First-principles data

Pb3SnCs4I12 (Pm) by PBE -> E_mix (ref. CsPbI3 and CsSnI3, both Pnma) 0.107 meV atom⁻¹